Q: What does DFT (r2SCAN) give for the (110) face of titanium phosphide (Ti$_4$P$_3$) (I$\bar{4}$3d) (a half-occupied layer of P termination above TiP)?
A: The surface energy is 1.78 J/m^2.

Task: estimate the DFT (r2SCAN) result for a (011)-oriented HLa$_2$LiO$_3$ surface (Immm) (a half-occupied layer of LiH termination above O).
Answer: surface energy 0.87 J/m^2

Q: What does DFT (r2SCAN) give for the (101) face of Zr-Al compound Zr$_3$Al$_2$ (P4$_2$/mnm) (Al termination above Zr)?
A: The direction-averaged surface stress (tensile positive) is 1.4 N/m.

Task: estimate the r²SCAN+U+rVV10 result for a neutral vacancy on the O sublattice in VMoO$_5$ (vanadyl molybdate) (P4/n) (site 2c at 0.25 0.25 0.73, O-rich).
Answer: formation enthalpy 2.69 eV